First-principles data

r2SCAN meta-GGA gives Mg2SiO4 (space group I-42d) a unit-cell parameter a of 6.934 angstrom, a lattice constant c of 6.444 angstrom, a mass density of 3.017 g/cm³, a mean nearest-neighbor separation of 1.732 angstrom and an average nearest-neighbor distance around Si (CN = 4) of 1.635 angstrom. In experiments on Mg2SiO4 (olivine, Pnma), the density is 3.2136 g/cm³ (298 K, X-ray diffraction).